the wet-etch step in which HCl in water breaks the Ga-N bond of the GaN cluster model GaCl2(H2O)-NHGa(OH)2(H2O) (1 M pre-complexed etchant, +3 explicit H2O, new metal-ligand bond forms first) was studied in r2SCAN-D4/SMD//B3LYP-D4 (remark: this method missed its lab check; includes the metal's uptake of water; the metal may hold too few waters; forms with a further bridge, which can be much lower, were left out), where its Gibbs energy of the reactant complex relative to the separated reactants (25 °C) equals -22.4 kJ/mol, its Gibbs energy of the first transition state relative to the separated reactants (Ga-Cl forms, 25 °C) equals 4.0 kJ/mol, its Gibbs energy of the intermediate relative to the separated reactants (with the bond whole and a new group other than water on the metal, 25 °C) equals -31.3 kJ/mol, its Gibbs energy of the second transition state relative to the separated reactants (Ga-N breaks, 25 °C) equals 34.0 kJ/mol and its Gibbs energy of the product complex relative to the separated reactants (25 °C) equals -51.9 kJ/mol.
Within ωB97M-V/C-PCM//B3LYP-D4, the aqueous oxidation of the Ge-Ge bond of GeH3-GeH3 (a cluster model of germanium) by H2O2 with NH3 (concerted oxidation pathway, 3 extra explicit waters, 1 mol L⁻¹ pre-associated etchant) (remark: this method missed its lab check) is found to have a Gibbs energy of the reactant complex relative to the separated reactants (25 °C) of 40.2 kJ/mol, a Gibbs energy of the transition state relative to the separated reactants (2 Ge-O bonds form, Ge-Ge breaks and O-O breaks, 25 °C) of 147.0 kJ/mol and a Gibbs energy of the product complex relative to the separated reactants (25 °C) of -309.4 kJ/mol.